DFT results

Compound & Space group & Theory & Electron band mass [m₀] \\
\hline
Hf₃Pt₂S₇Se₃ & P3m1 & GLLB-SC & 0.65 \\